Calculated properties

HSE predicts that Cu2ZnGeSe4 [#82] has a magnetic moment of 0.0 μB/atom.
r²SCAN predicts that Sr(ClO2)2 [#8] has a magnetic moment of 0.0 μB/atom.
r²SCAN gives Lu2ZrO5 [I-4m2] a magnetic moment of 0.0 μB/atom.
r²SCAN predicts that BiAlO3 [#99] has a magnetic moment of 0.0 μB/atom.